DFT results

According to r²SCAN+rVV10, the InSe(0001) [P-6m2]/fluorite ThO₂(111) interface has an ideal work of separation (W_sep) of 0.441 J m⁻², a closest atomic contact across the interface of 3.42 Å and an interfacial dipole shift of -0.285 eV.
At the r²SCAN+rVV10 level, the hexagonal Re(0001)/rhombohedral ZnGeO₃(0001) interface shows a closest atomic contact across the interface of 2.48 Å and an interfacial dipole shift of 1.42 eV.
At the r²SCAN+rVV10 with HSE06 band edges level, wurtz-stannite Cu₂MgSiS₄(010) covered by hcp Os(0001) (remark: this method failed a lab check: a barrier's change between two metals on one substrate) shows a Schottky barrier to the conduction band of 1.55 eV and a Schottky barrier to the valence band of 1.56 eV.
According to HSE06 with spin–orbit coupling, Al₀.₂₅Ga₀.₇₅As₀.₈₇₅P₀.₁₂₅/AlAsP (P fraction 0.1875) grown on GaAs(001) has a conduction band discontinuity ΔE_c (positive if higher in AlAs₀.₈₁₂₅P₀.₁₈₇₅) of -0.221 eV, a valence band discontinuity ΔE_v (positive if higher in Al₀.₂₅Ga₀.₇₅As₀.₈₇₅P₀.₁₂₅) of 0.465 eV, a calculated band gap E_g of Al₀.₂₅Ga₀.₇₅As₀.₈₇₅P₀.₁₂₅ of 1.72 eV and a calculated band gap E_g of AlAs₀.₈₁₂₅P₀.₁₈₇₅ of 1.96 eV.
According to r²SCAN+rVV10, the fcc Pb(100)/tetragonal PrOCl(001) interface (remark: this method failed a lab check: work of separation) has an ideal work of separation (W_sep) of 0.244 J m⁻².
According to r²SCAN+rVV10, the MAX-phase Ti₂AlN(0001)/monoclinic MnPS₃(001) interface has a closest atomic contact across the interface of 2.33 Å and an interfacial dipole shift of -0.650 eV.
At the r²SCAN+rVV10 level, the hexagonal C(0001)/cubic LaPd₃(100) interface shows an ideal work of separation (W_sep) of 0.791 J m⁻², a closest atomic contact across the interface of 2.90 Å and a Φ(C) − Φ(LaPd₃) of 1.24 eV.
At the r²SCAN+rVV10 level, the α-Ti₃SiC₂(0001)/tetragonal TiSb₂(112) interface shows an ideal work of separation (W_sep) of 3.37 J m⁻², a closest atomic contact across the interface of 2.72 Å and a Φ(Ti₃SiC₂) − Φ(TiSb₂) of 0.134 eV.
According to r²SCAN+rVV10, the cubic GeTe(110)/cubic BaSnO₃(110) interface, lattice match 2 has an ideal work of separation (W_sep) of 1.32 J m⁻², a closest atomic contact across the interface of 1.85 Å and an interfacial dipole shift of 0.0952 eV.
According to r²SCAN+rVV10 with HSE06 band edges, chalcopyrite CuInTe₂(001) covered by tetragonal FePt(001) (remark: this method failed a lab check: a barrier's change between two metals on one substrate) has a Schottky barrier to the conduction band of 0.541 eV and a Schottky barrier to the valence band of 0.290 eV.
According to r²SCAN+rVV10, P6/mmm LaZn5(10-10) on Pnma LaScO3(100) (remark: this method failed a lab check: work of separation) has an ideal work of separation (W_sep) of 1.80 J m⁻².
At the DFT-r2SCAN level, Mn₃N (P6₃22) shows an atomic volume of 11.9 Å^3/atom.
According to r²SCAN+rVV10, Cm AlGa3N4(010) [wurtzite (11-20)] on Cmcm InPO4(011) has an ideal work of separation (W_sep) of 1.20 J m⁻², a closest atomic contact across the interface of 1.83 Å and an interfacial dipole shift of -0.972 eV.
According to DFT-r2SCAN, NiSb₂O₆ (nickel antimonate) (P4₂/mnm) has an energy liberated by reaction with solid Al of 5.19 eV per Al atom and a first-step aluminum uptake by weight of starting material of 9.0 %.
According to r²SCAN+rVV10 with HSE06 band edges, hexagonal CdS(11-20) covered by monoclinic TaSb₂(001), lattice match 2 (remark: this method failed a lab check: a barrier's change between two metals on one substrate) has a Schottky barrier to the conduction band of 0.169 eV and a Schottky barrier to the valence band of 2.02 eV.
At the r²SCAN+rVV10 level, Ni(001) on La2SiO5(100) (X1 oxyorthosilicate structure) (remark: this method failed a lab check: a work of adhesion's change between two substrates) shows a separation work of 1.42 J m⁻², a min(W_sep, 2γ_metal) of 1.42 J m⁻² and an equilibrium contact angle of 121 deg.
According to r²SCAN+rVV10, the rhombohedral AgScO₂(01-12)/orthorhombic ScAlN₂(010) [wurtzite (10-10)] interface has an ideal work of separation (W_sep) of 1.45 J m⁻², a closest atomic contact across the interface of 2.18 Å and an interfacial dipole shift of 0.638 eV.
According to DFT-r2SCAN, TiGe2 on Cd2SeTe(001) has an interfacial energy of 0.706 J m⁻².
According to r²SCAN+rVV10, a Mo₀.₇₅W₀.₂₅Te₂/PtS₂ van der Waals heterostructure has an adhesion energy of 15.9 meV Å⁻², an interface spacing of 3.61 Å and a dipole-induced potential step at the interface of -0.153 eV.
According to r²SCAN+rVV10, the perovskite YScO₃(001)/cubic Si(110) interface, lattice match 2 has an ideal work of separation (W_sep) of 2.04 J m⁻², a closest atomic contact across the interface of 1.73 Å and an interfacial dipole shift of -1.71 eV.
According to r²SCAN+rVV10 with HSE06 band edges, Ibam Ba2ZnSb2(010) on Pbca HfO2(010) has a valence band discontinuity ΔE_v (positive if higher in Ba₂ZnSb₂) of 4.44 eV and a conduction band discontinuity ΔE_c (positive if higher in Ba₂ZnSb₂) of -0.958 eV.
At the r²SCAN+rVV10 level, Fm-3m Pt(110) on R-3m NaErS2(10-14), fit 2 (remark: this method failed a lab check: work of separation) shows an ideal work of separation (W_sep) of 2.10 J m⁻².
According to r²SCAN+rVV10, Rh(001) bonded to β-NaFeO2-structured LiGaO₂(010) has an equilibrium interface separation d_eq of 1.71 Å.
According to r²SCAN+rVV10, the hexagonal WC(11-20)/cubic GaN(110) interface, lattice match 2 (remark: this method failed a lab check: work of separation) has an ideal work of separation (W_sep) of 2.32 J m⁻².
According to r²SCAN with hybrid band edges, the a-P₀.₇Mg₀.₃O₂.₀₅/GaN interface (remark: a learned potential made the glass; this method failed a lab check: barrier for electrons) has a conduction band offset (CBO, P₀.₇Mg₀.₃O₂.₀₅ relative to GaN) of 4.06 eV.
At the DFT-r2SCAN level, SrCd4Sn2 (P42/mnm) shows a net spin moment of 0.00 μB/atom.
According to dielectric-dependent PBE0, the a-Mg₀.₈Nd₀.₂O₁.₁/GaN interface (remark: a learned potential made the glass; 4f levels left out) has a calculated energy gap of the insulator of 5.48 eV.
According to r²SCAN+rVV10 with HSE06 band edges, a CdBr₂/Mo₀.₂₅W₀.₇₅Se₂ van der Waals heterostructure has a conduction band discontinuity ΔE_c (positive if higher in CdBr₂) of 0.0774 eV.
At the DFT-r2SCAN level, YMgGa (P-62m) shows a mass per unit volume of 4.50 g/cc, an energy relative to the most stable decomposition products of -50 meV per atom, a cohesion energy of 3.47 eV per atom and a density of states at the Fermi level of 0.11 per eV per atom.
According to r²SCAN+rVV10, the cubic GaAs(100)/tetragonal MgF₂(100) interface has an ideal work of separation (W_sep) of 0.214 J m⁻², a closest atomic contact across the interface of 2.29 Å and an interfacial dipole shift of 0.0530 eV.
At the r²SCAN+rVV10 level, the rhombohedral AlF₃(10-14)/zinc-blende BeTe(110) interface shows an ideal work of separation (W_sep) of 0.734 J m⁻², a closest atomic contact across the interface of 1.57 Å and an interfacial dipole shift of 1.31 eV.
According to r²SCAN+rVV10 with HSE06 band edges, hexagonal SrIn₂P₂(0001) deposited on rhombohedral Ca₂PI(0001), lattice match 2 has a valence band discontinuity ΔE_v (positive if higher in SrIn₂P₂) of 0.965 eV and a conduction band discontinuity ΔE_c (positive if higher in SrIn₂P₂) of -0.357 eV.